Simulation summary

According to HSE06, Ca hopping between interstitial positions in monoclinic hafnia (path: the lowest for long-range travel within one plane, charge +2) (remark: a rival form or path lies close; not checked against measurements) has a migration volume ΔVm = ∂Em/∂P of 8.9 Å3, a rate of change of the diffusion barrier with equibiaxial tensile strain in the (001) plane of -45 meV/% and a change in migration barrier per unit tensile strain, uniaxial stress along [100] of -73 meV/%.

At the r2SCAN ΔSCF level, interstitial Ga (Ga_i) in IGZO (#10) (Ga and Zn ordered in rows, charge +1, on the In site with 6 O at 2.15 to 2.21 Å, atom: In with 4 O at 2.10 to 2.17 Å, 3 Ga at 2.39 to 2.96 Å and 1 Zn at 2.94 Å, part of the defect) (remark: such values missed their lab check, which had only other elements; metastable, as the same atoms form a lower defect) shows a ΔEB(In 3d) relative to the perfect-crystal In site average of -0.19 eV, an initial-state term of ΔEB(In 3d) (reference: mean over In sites in the perfect lattice) of 0.52 eV and a final-state relaxation contribution to the In 3d BE shift from the perfect-lattice In site average of -0.71 eV.

According to rev-vdW-DF2//r2SCAN+rVV10, the reaction O-SiH(NMe2)2* + NH2 → O-SiH(NMe2)(NMeCH2)* + NH3 (hydrogen abstraction by a radical; following O-H* + SiH(NMe2)3 → O-SiH(NMe2)2* + HNMe2; the grafted Si is bonded to one O of the surface) on α-cristobalite SiO2(101) with a single-silanol density of 4.9 nm⁻² (1.63 nm² cell) (remark: not checked against measurements) has a ΔE from infinitely separated reactants to infinitely separated products of -0.78 eV, a reaction energy ΔEr before product desorption, referenced to the separated reactants of -0.95 eV and an energy cost of releasing the product molecule from the surface into the gas phase of 0.17 eV.

At the RPBE//rev-vdW-DF2 level, the reaction CH3CH2OH* + O* → CH3CH2O* + OH* on Ru(0001) (remark: not checked against measurements) shows a reaction energy with each species adsorbed separately of 0.13 eV.